Calculated properties

| compound | space group | case | theory | remark | isotropic ²⁷Al HFCC [MHz] | ²⁷Al anisotropic hyperfine constant b (A∥ = a + 2b) [MHz] |
|---|---|---|---|---|---|---|
| wurtzite AlN | P6_3mc, No. 186 | Zn_Al-Ca_Al associate, charge +1, spin 3/2, about Cs symmetry, nucleus: Al with 4 N at 1.86 to 1.90 Å, 1.9 Å from the atom with the most spin, mean of 2 alike, the lower in isotropic coupling's size of 2 such | DD-PBE0 on HSE06 geometries | a state with opposed spins is lower; the ground state is unsure; the isotropic part lacks core polarization | -9.15 | 0.31 |
| alpha-Al2O3 | R-3c, No. 167 | Zn_Al-N_O associate, charge -1, spin 1/2, about C1 symmetry, nucleus: Al with 1 N at 1.86 Å and 5 O at 1.86 to 2.01 Å, 1.86 Å from the atom with the most spin | PBEsol on HSE06 geometries | the isotropic part lacks core polarization | -28.3 | 0.99 |